DFT results

Formula	Symmetry	Case	Functional	Remark	Result
rock-salt yttrium monosulfide	Fm-3m	-	SCAN	-	density of states within about 0.4 eV of the Fermi level 0.422 states/eV per atom
CaRhCu4	F-43m	neutral Ca vacancy, 24-atom cell	vdW-DF3-opt1	-	density of states within about 0.4 eV of the Fermi level 0.456 states/eV per atom
In3S4	I4_1/amd	Pb_In center (6-fold site), substituted fraction x = 1/12	GAM	-	density of states within about 0.4 eV of the Fermi level 0.271 states/eV per atom
HfAu4	Fmmm	-	WC	-	density of states within about 0.4 eV of the Fermi level 0.410 states/eV per atom
SrNiAl2	Cmcm	Sn_Al center, substituted fraction x = 1/16	GGA-PBEsol	-	density of states within about 0.4 eV of the Fermi level 0.511 states/eV per atom
MgHfFe4	F-43m	Sc substituting for Hf, 1 in 4	GGA-PBEsol	-	density of states within about 0.4 eV of the Fermi level 0.893 states/eV per atom; spin polarisation near the Fermi level -0.25 %; net spin moment of the cell 22.31 μB; largest spin moment on one atom 1.548 μB
TiPdGe	P-62m	Sb substituting for Pd, 11.1% Sb	vdW-DF-cx	-	density of states within about 0.4 eV of the Fermi level 0.697 states/eV per atom
Ta2Ni3Al	P63/mmc	-	r²SCAN	-	density of states within about 0.4 eV of the Fermi level 1.122 states/eV per atom
MgGa3	Pm-3m	neutral Ga_i center, periodic cell with 32 atoms	r2SCAN-L	doubtful	density of states within about 0.4 eV of the Fermi level 0.370 states/eV per atom
mitrofanovite Pt3Te4	-	Se_Te center (site 2 of 2), substituted fraction x = 1/16	r2SCAN+D3(BJ)	-	density of states within about 0.4 eV of the Fermi level 0.311 states/eV per atom
CaPtGeSi2	I4mm	Pb_Ge center, substituted fraction x = 1/9	BLYP	-	density of states within about 0.4 eV of the Fermi level 0.297 states/eV per atom
Ti4O7	P-1	Nb substituting for Ti (site 4 of 4), 1 in 16	r²SCAN	-	density of states within about 0.4 eV of the Fermi level 0.469 states/eV per atom; spin polarisation near the Fermi level 23.73 %; net spin moment of the cell 3.148 μB; largest spin moment on one atom 0.422 μB
HfMnAu4	P4/mmm	Sc_Hf center, substituted fraction x = 1/4	GGA-PBEsol	-	density of states within about 0.4 eV of the Fermi level 0.387 states/eV per atom; spin polarisation near the Fermi level 17.23 %; net spin moment of the cell 15.61 μB; largest spin moment on one atom 3.965 μB
V3Mo4	R-3	-	vdW-DF-cx	-	density of states within about 0.4 eV of the Fermi level 0.749 states/eV per atom
AuCu2Al3	P4/mmm	-	DFT-LDA	-	density of states within about 0.4 eV of the Fermi level 0.266 states/eV per atom
D019 Fe3Ga	P6_3/mmc	Mn_Fe center, substituted fraction x = 1/18	optPBE-vdW	doubtful: the cells may differ in a second way, such as a distortion that only some of them made, so their differences needn't come from the stated change	density of states within about 0.4 eV of the Fermi level 0.853 states/eV per atom; spin polarisation near the Fermi level -23.77 %; net spin moment of the cell 40.42 μB